Simulation summary

Formula; Symmetry; System; Theory; Formation energy from the elements [eV atom⁻¹]
ordered Sb₂Se₀.₅S₀.₅Te₂; Pm; 2D sheet, 1 layer thick; DFT-LDA; -0.10